First-principles data

- trigonal LiNpSnCl6 in P-31c: r²SCAN+rVV10 magnetisation 0.19 T
- triclinic C11H19Cl2FeN2PS in P-1: r²SCAN+rVV10 magnetisation 0.12 T
- Mo2MnSnN in P4/mmm: r²SCAN magnetisation 0.31 T, spin polarisation at Fermi level 10 %
- Mg2Co3P in R-3m: r²SCAN magnetisation 0.34 T, spin polarisation at Fermi level -19 %